At the r2SCAN+rVV10 with HSE06 band edges level, Sb(Al) in indium aluminum antimonide (InAlSb₂) [R3m, rhombohedral] (at the allowed chemical potentials that minimize its formation energy) shows a formation energy with Fermi level at valence band top (charge +2) of 0.81 eV, a formation energy with Fermi level at valence band top (charge +1) of 0.93 eV, a formation energy with Fermi level at valence band top (charge 0) of 1.43 eV, a formation energy with Fermi level at valence band top (charge -1) of 2.70 eV, a formation energy with Fermi level at valence band top (charge -2) of 3.89 eV and a formation energy with Fermi level at valence band top (charge -3) of 5.39 eV.